| formula | space group | system | functional | energy of formation [eV per atom] |
|---|---|---|---|---|
| Bi4KLi2Na2 | P4/mmm | - | r2SCAN+rVV10 | -0.44 |
| copper(I) vanadate | I-42m | - | DFT-r2SCAN | -1.34 |
| CaGe2Ni2 | I4/mmm | - | DFT-r2SCAN | -0.56 |
| thallium formate | Cmcm | - | DFT-r2SCAN | -0.93 |
| B4FKO6 | R3 | - | DFT-r2SCAN | -2.65 |
| GaInS3 | P-3m1 | - | optB86b-vdW | -0.63 |
| BeIn2MgTe5 | P1 | - | DFT-r2SCAN | -0.57 |
| Ba4F7SbTe2 | R3m | - | HSE06+D3 | -3.23 |
| K2TlTaS4 | P-421c | no spin | r2SCAN+rVV10 | -1.24 |
| lead tetrachloride | P-43m | - | r2SCAN+rVV10 | -0.84 |
| As2Mg2Mn | P-3m1 | - | r2SCAN+rVV10 | -0.56 |
| CuInPr2 | Fm-3m | - | DFT-r2SCAN | -0.31 |